- zinc indium gallium oxide ZnInGaO4 [R3m], As replacing O, ordered crystal model, O site in a 1 Ga/3 Zn coordination shell, defect charge q = -1, N_def = 1×10^20 cm^-3, phonon-electron scattering omitted: HSE06 (partly with r2SCAN force constants) + T-matrix and Boltzmann transport (remark: the same calculation in r2SCAN missed its lab check on dopants that give free carriers; the defect's scattering is probably a little low; the change in the bonds probably reaches beyond the atoms calculated; the real, disordered material conducts heat much less well) average phonon-defect scattering rate at 0.5 THz 0.037 ns⁻¹, average phonon-defect scattering rate at 1 THz 0.85 ns⁻¹, average phonon-defect scattering rate at 1.5 THz 11 ns⁻¹, average phonon-defect scattering rate at 2 THz 150 ns⁻¹, average phonon-defect scattering rate at 3 THz 75 ns⁻¹, average phonon-defect scattering rate at 4 THz 96 ns⁻¹
- 4H-SiC [P63mc], interstitial Cr, 4H polytype, charge +1, 1 unpaired electron, no free-carrier scattering, 1e20 defects/cm³: r2SCAN + T-matrix and Boltzmann transport (remark: this method missed its lab check on dopants that give free carriers; the defect's scattering is probably a little low; leaves out scattering by the defect's spin or reorientation) average phonon-defect scattering rate at 2 THz 0.29 ns⁻¹, average phonon-defect scattering rate at 3 THz 1.6 ns⁻¹, average phonon-defect scattering rate at 4 THz 5.7 ns⁻¹, average phonon-defect scattering rate at 6 THz 38 ns⁻¹, average phonon-defect scattering rate at 8 THz 140 ns⁻¹, average phonon-defect scattering rate at 12 THz 120 ns⁻¹
- 2H-AlN, Mo replacing Al, defect charge -1, spin moment 4 μ_B, concentration 1·10²⁰ cm⁻³, neglecting scattering by free electrons and holes: PBEsol (partly with r2SCAN force constants) + T-matrix and Boltzmann transport (remark: the same calculation in r2SCAN missed its lab check on dopants that give free carriers; the defect's scattering is probably a little low; leaves out scattering by the defect's spin or reorientation; rough, as an atom is too loosely held to be harmonic; rough, as its distortion may be an artifact of one k-point) average phonon-defect scattering rate at 2 THz 12 ns⁻¹, average phonon-defect scattering rate at 3 THz 190 ns⁻¹, average phonon-defect scattering rate at 4 THz 91 ns⁻¹, average phonon-defect scattering rate at 6 THz 120 ns⁻¹, average phonon-defect scattering rate at 8 THz 130 ns⁻¹, average phonon-defect scattering rate at 12 THz 120 ns⁻¹
- bixbyite In2O3 [Ia-3], Cd on In's site, C2-symmetric In site, charge -1, no free-carrier scattering, 1e20 defects/cm³: HSE06 (partly with r2SCAN force constants) + T-matrix and Boltzmann transport (remark: the same calculation in r2SCAN missed its lab check on dopants that give free carriers; the defect's scattering is probably a little low) average phonon-defect scattering rate at 0.5 THz 0.0040 ns⁻¹, average phonon-defect scattering rate at 1 THz 0.065 ns⁻¹, average phonon-defect scattering rate at 1.5 THz 0.40 ns⁻¹, average phonon-defect scattering rate at 2 THz 1.9 ns⁻¹, average phonon-defect scattering rate at 3 THz 21 ns⁻¹, average phonon-defect scattering rate at 4 THz 23 ns⁻¹